Compound	Space group	System	Method	Remark	Enthalpy of formation [eV/atom]	experiment
Sn4Si3C	P3m1	-	PBE	-	0.45	-
Al3B5N6P2	P3m1	-	rVV10	-	-0.28	-
NbHfO4	C2/m	-	PBE	-	-3.00	-
SrTiB4C4	P4/m	-	PET-OMAD-S (machine-learned potential)	-	-0.14	-
TaNbTi2Si4	Pmmm	-	PBE	-	-0.40	-
Ta4HfNbC2N4	P3m1	-	PBE	-	-0.87	-
NiPdSi2	Pmm2	-	PBE	doubtful: it includes the strain energy of another functional's geometry	-0.42	-
AlGaCoRu	P4mm	-	MACE-MPA-0 (machine-learned potential)	-	-0.46	-
ordered Ga1.5Al0.5O3	Cm	-	PBEsol	-	-2.26	-
Sn3Ge6Si	R3m	-	LDA	-	0.07	-
Ni6PtPd	P4/mmm	-	PET-OMat-S (machine-learned potential)	-	-0.03	-
PbSnH8	Amm2	-	rev-vdW-DF2	-	0.17	-
Ti3TaSi3Ge	Pmm2	-	PBE	doubtful: it includes the strain energy of another functional's geometry	-0.42	-
Ni2PdPtGe4	Pm	-	SevenNet-l3i5 (machine-learned potential)	-	-0.40	-
In3GaAs2Bi2	P-4m2	-	LAK	doubtful: it includes the strain energy of another functional's geometry	-0.25	-
ordered Hg0.5Mg0.5Se	P3m1	-	PET-MAD-S 1.6 (machine-learned potential)	-	-0.85	-
Ta2HfN3	P-6	-	PW91	-	-1.38	-
Mo2RuSi6	P-3m1	-	PBEsol	-	-0.17	-
TaScBa2O6	Fm-3m	-	MACE-MPA-0 (machine-learned potential)	-	-3.34	-
MoW2Ti2S10	-	nanosheet	r2SCAN+SOC	doubtful: it includes the strain energy of another functional's geometry	-1.04	-
Bi8Mn4Ba3	P-1	-	PBE	-	-0.19	-
BiInPt2	Pmn2_1	-	PBEsol	-	-0.31	-
BiTaK2O6	Amm2	-	LDA	doubtful: it includes the strain energy of another functional's geometry	-2.18	-
NiCo	P2/m	-	PET-OMat-S (machine-learned potential)	-	0.00	-
Hf2CaBaO6	P4/mmm	-	r2SCAN	doubtful	-3.67	-
In3Ag5	Pm	-	PBE	-	0.00	-
Zr2WPtSi4	Pm	-	PET-OMat-S (machine-learned potential)	-	-0.54	-
stannite ZnCu2SiTe4	-	-	PBEsol	-	-0.11	-
rutile HfO2	-	-	PBE	-	-3.46	HfO2 (hafnia): formation enthalpy -1113 kJ/mol (298.15 K)
CaBaSb4O12	P-31m	-	PBEsol	-	-2.00	-
Pb2SnSeTe2	P3m1	-	r2SCAN+rVV10	doubtful: it includes the strain energy of another functional's geometry	-0.48	-
cinnabar-type HgO	-	-	revPBE+D3(BJ)	-	-0.27	formation enthalpy -21.4 kcal/mol (hexagonal, 298 K)